First-principles data

harmonic transition-state theory on rev-vdW-DF2 run on MoF₅* + H* → MoF₄* + HF* on Mo₃Si(110) (Si termination, precovered with 14.8 H per nm²), 1.35 nm² of surface per periodic cell (remark: this method missed its lab check on clean surfaces' barriers; the layer rearranges into a higher form than its reference, and a lower one may exist; it may split as it lands; only an estimate, as no saddle converged; may be too fast, as any rise to the separated fragments isn't counted) finished: log₁₀(k1/s⁻¹), forward step, per site with θ = 1 for each adsorbed reactant, T = 200 °C = -6.4, log₁₀(k1/s⁻¹), forward step, per site with θ = 1 for each adsorbed reactant, T = 300 °C = -2.7, log₁₀(k1/s⁻¹), forward step, per site with θ = 1 for each adsorbed reactant, T = 400 °C = -0.2
ωB97M-V/SMD//B3LYP-D4 run on the aqueous cleavage of the Si-N bond of Si(OPO(OH)2)(OH)2-NHSiH3 (a cluster model of nitride in phosphoric acid) by HO2⁻ (keeping its O-O bond), 3 further explicit waters, etchant at 1 mol/L, associative path (remark: this method missed its lab check; ωB97M-V's Si-N barriers are far below those from measured etch rates) finished: maximum Gibbs energy rise from the reactants or any minimum to a later transition state at 25 °C = 56.1 kJ mol⁻¹, log10 of the reaction rate per bond in 1/s from the Eyring equation at 25 °C with 1 M etchant = 3.0
RPBE run on intergranular diffusion of aluminum along the Σ3(112)[1-10] symmetrical tilt boundary of bcc molybdenum (remark: the same calculation in r2SCAN missed its lab check) finished: activation energy Q for diffusion parallel to [1-10], incl. any defect formation = 3.70 eV, activation energy Q for diffusion parallel to [11-1], incl. any defect formation = 3.48 eV, minimum activation energy over directions, referenced to bulk diffusion = -0.50 eV, lowest grain-boundary diffusion activation energy relative to bulk, including the segregation energy = -0.52 eV
r2SCAN on HSE06 geometries run on wurtzite AlN (P63mc), Ge on Al's site next to Sc on Al's site, charge 0, spin 1/2, about C1 symmetry, nucleus: Al with 4 N at 1.88 to 1.89 Å, 3.17 Å from the atom with the most spin (remark: this charge is never the stable one) finished: ²⁷Al quadrupolar coupling constant = 1.66 MHz, site spin magnetisation (Voronoi-cell integration) = 0.014 electrons
HSE06 on r2SCAN geometries run on a-InGaZnO₄, O atom (bonded to 1 In, 1 Ga and 1 Zn; 3.55 Å from the defect) at interstitial H (charge +1; as a hydroxyl; nearest metals Ga at 2.5 Å, Ga at 2.5 Å, In at 2.8 Å, In at 2.8 Å and Ga at 3.2 Å) (remark: such values missed their lab check; a learned potential made the glass; includes a lasting rearrangement of the glass) finished: oxygen-17 quadrupolar coupling C_Q = 6.25 MHz
r2SCAN-D4/SMD//B3LYP-D4 run on acid hydrolysis with H₃O⁺ of the Si–H bond of Si(SiH₃)F₂–H, a Si cluster model, in water, 3 extra explicit H2O, [etchant] = 1 M, associative pathway (remark: this method missed its lab check; the change with temperature is unreliable; probably too high, as the hydronium must stay beside the bond) finished: log10 of the reaction rate per bond in 1/s from the Eyring equation at 80 °C with 1 M etchant = -0.3, log10 of the reaction rate per bond in 1/s from the Eyring equation at 160 °C with 1 M etchant = 0.2
harmonic transition-state theory on r2SCAN+rVV10//rev-vdW-DF2 run on reaction Ru(chd)(CO)3* → Ru(chd)(CO)2* + CO* on Ru(10-15) precovered with 11.8 H per nm², 1.69 nm² cell, chd: 1,3-cyclohexadiene (remark: the same calculation in rev-vdW-DF2 missed its lab check on clean surfaces' barriers; no saddle, as the path falls straight to the products; may be too fast, as any rise to the separated fragments isn't counted) finished: base-10 logarithm of the reaction probability per incident gas molecule at 300 °C, if not blocked by the layer = 0.0
r²SCAN run on added oxygen atom in amorphous Ta₅₀N₃₂O₁₈, averaged over structural models, ZPE neglected (remark: not checked against measurements; the glass itself settled at a site, which makes this unsure; a most stable site has a host atom moved to another place, and a lower one may have been missed; the chain of hops may not join up in DFT; exchange with the host's own atoms wasn't searched, and may be easier; for H in metallic glasses such barriers are mostly above the measured ones; a learned potential made the glass) finished: diffusion activation energy = 2.47 eV